Calculated properties

We ran PBE0 on Al1 As1 B2 P2 in P3m1 (+1.2% uniaxial strain along [0001]) and found that its theoretical bandgap is 1.9 eV.

We ran PET-OMat-S (machine-learned potential) on N2 V1 W1 in P3m1 (+1.8% shear strain between [1-100] and [11-20]) and found that its energy relative to the unstrained structure is 0.443 meV/atom and its shear stress σs is 0.777 GPa.

We ran DFT-PBEsol on LiScHf2O6 in Pmm2 (remark: doubtful) and found that its hole conductivity effective mass (directional harmonic mean) is 5.686 m_0.

We ran DFT-PBEsol on ordered Ta0.6Nb0.4C in C2/m (+1.2% biaxial strain in the (010) plane) and found that its cell volume per atom is 11 A^3/atom.

When ScBiO3 in R3c is calculated with HSE03, the theoretical direct band gap is 4.149 eV.

We ran DFT-PBEsol on N3 Nb1 Ta2 in Imm2 (Imm2 order with 50% unlike pairs) and found that its cell length a is 2.928 Å, its b is 17.21 Å, its c is 5.073 Å, its mass per unit volume is 12.91 g/cm3 and its average nearest-neighbor distance is 2.213 Å.

When Au6CTe in P-6m2 is calculated with PBE+rVV10L, the D(E) averaged from about 0.2 eV below to about 0.2 eV above EF is 0.403 states/eV per atom.

When ordered W0.5Mo0.5O3 in Imma is calculated with DFT-r2SCAN (remark: doubtful), the effective mass of electrons is 0.26 m_0.

When InSc2AlN4 in P-4m2 (-2.25% uniaxial strain along [100]) is calculated with DFT-PBE, the c is 9.672 Å, the mass per unit volume is 4.327 g/cm3, the average nearest-neighbor distance is 2.050 Å, the shortest center-to-vertex distance in the Al coordination polyhedron is 1.952 Å, the distance from Al to its farthest first-shell neighbor is 1.972 Å and the mean transverse strain ε_trans is 0.771 %.

We ran DFT-PBE on In6GaAlN8 in Pm (-1.5% biaxial strain in the (001) plane) and found that its theoretical bandgap is 0.0 eV.

We ran DFT (LDA) on ZnSnO3 in C2/m (remark: doubtful: it includes the strain energy of another functional's geometry) and found that its ΔEf is -1.8 eV atom⁻¹.

When Au1 Cs2 O4 in I4/mmm is calculated with DFT-PBEsol, the D(E) averaged from about 0.2 eV below to about 0.2 eV above EF is 1.338 states/eV per atom.

When ordered AlP0.5As0.5 in P3m1 is calculated with MACE-MPA-0+D3(BJ) (machine-learned potential), the cell volume per atom is 21 A^3/atom.

When O5 Ti1 W1 in Pm is calculated with DFT-r2SCAN (remark: doubtful: it includes the strain energy of another functional's geometry), the ΔEf is -2.6 eV atom⁻¹.

When Fe1 Se2 Zn1 in P-4m2 (+2% uniaxial strain along [001], other dimensions held) is calculated with rev-vdW-DF2 (remark: doubtful), the D(E) averaged from about 0.4 eV below to about 0.4 eV above EF is 0.749 states/eV per atom.

When Al4Se3S in P3m1 (-1.5% biaxial strain in the (0001) plane) is calculated with PBE+D3(BJ), the cell length a is 3.630 Å, the c is 16.23 Å, the mass per unit volume is 3.378 g/cm3, the average nearest-neighbor distance is 2.404 Å, the shortest center-to-vertex distance in the Se coordination polyhedron is 2.426 Å and the distance from Se to its farthest first-shell neighbor is 2.427 Å.

We ran DFT-r2SCAN on Li3MnF7 in R3m and found that its largest on-site spin moment is 2.820 μ_B.

When Fe1 Na3 O4 in Pmn21 (+1.6% biaxial strain in the (001) plane) is calculated with MACE-MPA-0 (machine-learned potential), the cell volume per atom is 14 A^3/atom.

We ran PET-OMat-S (machine-learned potential) on ordered Ba0.5Ca0.5ReH9 in P-3m1 (+1.2% uniaxial strain along [0001]) and found that its energy relative to the unstrained structure is 0.236 meV/atom and its applied uniaxial stress (σ > 0 for tension) is 0.711 GPa.

When Bi1 Hf2 K1 O6 in Amm2 is calculated with DFT-PBE, the cell length a is 8.303 Å, the b is 5.812 Å, the c is 5.969 Å, the mass per unit volume is 8.083 g/cm3, the average nearest-neighbor distance is 2.146 Å and the shortest center-to-vertex distance in the K coordination polyhedron is 2.907 Å.

We ran PBE+D3(BJ) on SnPt2Te6 in P-3m1 (-1.6% uniaxial strain along [0001]) and found that its cell volume per atom is 26 A^3/atom.

As measured, C (diamond, Fd-3m) has a smallest direct gap of 7.4 eV (298 K). We ran HSE06@PBE on hexagonal diamond (C) and found that its theoretical direct band gap is 6.257 eV.

When Nb2S5 in I4/mmm (at 4 GPa) is calculated with DFT-PBE, the cell volume per atom is 31 A^3/atom.

We ran DFT-r2SCAN on Ag1 Cu5 Sn2 in Pmm2 (-0.8% biaxial strain in the (001) plane) and found that its cell volume per atom is 15 A^3/atom.